Calculated properties

Fe4CoB2P (I4/mcm)
functional: r²SCAN + SOC
orbital moments (spins along c, Fe): 0.048 μB
orbital moments (spins along c, B): -0.001 μB
orbital moments (spins along c, P): -0.003 μB
orbital moments (spins along a, Fe): 0.040 μB

anatase (TiO₂), pair made of a fluorine-for-oxygen substitution and an oxygen vacancy
functional: r2SCAN meta-GGA
lowest energy found relative to the nearest pair (charge +3, 5.88 Å apart): 0.12 eV

a-AlNbO₄/indium arsenide heterojunction
functional: r2SCAN meta-GGA
remark: a learned potential made the glass; this method failed its lab check
insulator density: 3.511 g/cm³
insulator's optical permittivity: 3.348

Sr4CdZn (P4/mmm)
functional: r2SCAN meta-GGA
resistivity times mean free path along worst axis: 53.2 ×10⁻¹⁶ Ω m²

LaYIr₂Ga₂ (P3̄m1), 193Ir Mössbauer effect
functional: r2SCAN meta-GGA
quadrupole splitting (Ir): 5.22 mm/s
field gradient Vzz (Ir): 33.8 ×10²¹ V/m²
field gradient's asymmetry (Ir): 0.00

monolayer bismuth oxychloride on a rhodium ditelluride electrode
functional: r²SCAN+rVV10 with HSE06 band edges
remark: this method failed a lab check: a barrier's change between two contacts, against spectra
electron barrier: 0.339 eV

double perovskite Ca₂ScSbO₆, antimony vacancy
functional: DD-RSH-CAM
remark: further charges may be stable
transition level above valence band (-1/-5): 3.62 eV
transition level below conduction band (-1/-5): 3.87 eV

Ti2FeAl2 (I41/amd)
functional: r²SCAN + SOC
magnetic anisotropy constant: -0.011 MJ/m³
magnetic anisotropy energy: -0.0052 meV per magnetic atom